Computed values

Calculations on ScAgSe2 [I41/amd] ([110] axis strained uniaxially by +1%) with DFT-PBE yield an energy relative to the unstrained cell of 0.387 meV/atom and a uniaxial stress, positive in tension of 0.554 GPa.
Calculations on Ba2ZrTiO6 [P4/mmm] (-1.6% uniaxial strain along [001]) with rigid-ion Morse (force field) yield an energy relative to the unstrained cell of 2.944 meV/atom and a uniaxial stress, positive in tension of -4.394 GPa.
With rigid-ion Morse (force field), we obtain for ZnMgO2 [R3m] (+2.4% equibiaxial strain in (0001)) an energy relative to the unstrained cell of 9.708 meV/atom and a mean in-plane stress, positive in tension of 5.321 GPa.
Calculations on a two-dimensional crystal of Ga3Te2Se (+1.5% in-plane biaxial strain) with DFT (LDA) yield an energy relative to the unstrained cell of 3.342 meV/atom and a mean in-plane stress, positive in tension of 0.920 N/m.
Calculations on rosiaite (PbSb2O6) (+0.5% equibiaxial strain in (11-20)) with DFT-PBE yield an energy relative to the unstrained cell of 0.252 meV/atom and a mean in-plane stress, positive in tension of 0.722 GPa.
Calculations on Cu2ZnGeSe4 [I-4] (-4.5% biaxial strain in the (100) plane, other dimensions held) with CHGNet 0.3.0 (machine-learned potential) yield an energy relative to the unstrained cell of 33.91 meV/atom and a mean in-plane stress, positive in tension of -6.425 GPa.
Calculations on TiHfSn2O6 [Amm2] ([001] axis strained uniaxially by -2.4%) with PET-MAD-S 1.6 (machine-learned potential) yield an energy relative to the unstrained cell of 2.750 meV/atom and a uniaxial stress, positive in tension of -2.718 GPa.
With PET-MAD-S 1.6 (machine-learned potential), we obtain for TlSr2AsI2 [P-6m2] (+1.5% equibiaxial strain in (0001)) an energy relative to the unstrained cell of 2.325 meV/atom and a mean in-plane stress, positive in tension of 0.607 GPa.
Calculations on AgHgPd2 [C2/m] (+1% equibiaxial strain in (010)) with MACE-MPA-0 (machine-learned potential) yield an energy relative to the unstrained cell of 1.700 meV/atom and a mean in-plane stress, positive in tension of 1.573 GPa.
Calculations on TaLiO3 [R-3c] ([0001] axis strained uniaxially by +1%) with CHGNet 0.3.0 (machine-learned potential) yield an energy relative to the unstrained cell of 0.533 meV/atom and a uniaxial stress, positive in tension of 1.587 GPa.
Calculations on FeSi-type OsSi ((111) plane strained biaxially by +2%, remaining dimensions unchanged) with DFT-PBEsol yield an energy relative to the unstrained cell of 17.41 meV/atom and a mean in-plane stress, positive in tension of 10.27 GPa.
Calculations on α-GaPO4 [P3121] (strained +3% in shear between [1-100] and [0001]) with r2SCANh (remark: doubtful: it includes the strain energy of another functional's geometry) yield an energy relative to the unstrained cell of 1.538 meV/atom.
With DFT-PBE, we obtain for a sheet of Bi3AsSe6 (+4.8% uniaxial strain along a shortest lattice vector) an energy relative to the unstrained cell of 11.86 meV/atom and a uniaxial stress, positive in tension of 2.735 N/m.
With DFT-PBE, we obtain for Cu3Ni2 [C2/m] (-1% equibiaxial strain in (001)) an energy relative to the unstrained cell of 1.931 meV/atom and a mean in-plane stress, positive in tension of -2.452 GPa.
Calculations on AlInSb2 [P3m1] ([11-20] axis strained uniaxially by +1.5%) with DFT-PBEsol yield an energy relative to the unstrained cell of 1.436 meV/atom and a uniaxial stress, positive in tension of 0.966 GPa.
With PET-MAD-S 1.6 (machine-learned potential), we obtain for Ti2WHfO8 [Pmm2] (+1.5% equibiaxial strain in (001)) (remark: doubtful: it relaxed to a cell whose proportions differ from the given one's by over 8%) an energy relative to the unstrained cell of 1.549 meV/atom and a mean in-plane stress, positive in tension of 1.096 GPa.